Simulation summary

According to PBE+D3(BJ), the (101̄1) face of lonsdaleite-type Sn (H-capped slab of thickness 8.8 Å) has an electron affinity of 4.0 eV.
According to AM05, the (010) face of monoclinic Ge₂NPO (Cc, no. 9) (slab thickness = 9.3 Å) has an electron affinity of 4.2 eV.
Experimentally, AlAs (F-43m) has an electron affinity of 3.5 eV (approximate value). According to PBE, the (110) surface of zinc-blende AlAs (F-43m) (10.1 Å film) has an electron affinity of 4.5 eV.
At the PBE+D3 level, the (100) face of monoclinic CdSnO₃ (C2/m, no. 12) (slab thickness = 17.4 Å) shows an electron affinity of 6.1 eV.
According to HSE06, a neutral S vacancy in a sheet of WSSe (36-atom cell) (remark: doubtful) has an electron affinity of 4.4 eV.
According to r2SCAN, the (010) face of monoclinic Al₄As₃Sb (Cm, no. 8) (slab thickness = 8.2 Å) has an electron affinity of 4.1 eV.
According to PBE, the (11-20) surface of GaBNSb (P3m1) (3.4 Å film) has an electron affinity of 3.0 eV.
In experiments on Ga2O3 (β), the electron affinity is 4 eV (bulk). At the PBEsol level, the (0001) surface of alpha-Ga2O3 (R-3c) (13.4 Å film) shows an electron affinity of 4.1 eV.
At the PBE+D3(BJ) level, a sheet of trigonal InGaSeTe (P3m1, no. 156) (1-layer slab) (remark: doubtful) shows an electron affinity of 3.7 eV.
At the HSEsol level, the (11-20) surface of Si2GeSn (P3m1) (4.1 Å film, hydrogen-capped) shows an electron affinity of 2.4 eV.
At the HSEsol level, the (112̄0) face of rhombohedral InAlZnO₄ (R3m, no. 160) (slab thickness = 8.2 Å) shows an electron affinity of 4.0 eV.
At the optB88-vdW level, a (11-20) film of KO3Br (about 12 Å thick, with Se for the outermost O) shows an electron affinity of 3.8 eV.
At the WC level, the (112̄0) face of CuPt-ordered GaAlAs₂ (slab thickness = 4.1 Å) shows an electron affinity of 3.6 eV.
Measurements on In2O3 (Ia-3) find an electron affinity of 4.45 eV. According to LDA, the (101̄1) face of rh-In₂O₃ (slab thickness = 9.2 Å) has an electron affinity of 6.2 eV.
According to PBE, the (112̄0) face of rhombohedral In₂Ga₂AlP₅ (R3m, no. 160) (slab thickness = 4.0 Å) has an electron affinity of 3.7 eV.
In the lab, SnO (P4/nmm) shows an electron affinity of 3.8 eV (printed film about 4 nm thick, UPS). At the LDA level, a sheet of alpha-SnO (3 monolayers) shows an electron affinity of 4.0 eV.